Ce3Sn [Pm-3m] by DFT (r2SCAN) (remark: metallic, and in good metals electrons carry most of the heat) → bulk/shear modulus ratio 1.26, longitudinal sound velocity 3.20 km/s, shear wave velocity 1.99 km/s, mean sound speed 2.19 km/s, Debye characteristic temperature 213 K, glass limit of κ_lat 0.42 W m⁻¹ K⁻¹